DFT results

a-SiO2 at a surface coverage of 4.1 OH/nm², reaction O-H* + O-Y(OH)2* → (O)2Y(OH)* + H2O (condensation; following O-H* + YCp3 → O-Y(C5H5)2* + CpH and then O-Y(C5H5)2* + H2O → O-Y(C5H5)(OH)* + CpH and then O-Y(C5H5)(OH)* + H2O → O-Y(OH)2* + CpH; the grafted Y is bonded to two O and one OH of the surface), in-plane supercell area of 1.45 nm²
functional: r²SCAN+rVV10
remark: a surface group had already gained or lost an atom, unlike in the equation; may be largely strain; one patch of a glass that a learned potential made; the starting fragment isn't quite the equation's
position of the slab's highest filled level on the vacuum scale following the reaction and release of any volatile product: -7.16 eV
post-reaction slab LUMO (vs. vacuum, any volatile product removed): -1.51 eV
outward dipole moment change Δμ per cell after the reaction step, relative to the surface before it, excluding any gas-phase product: 0.67 e Å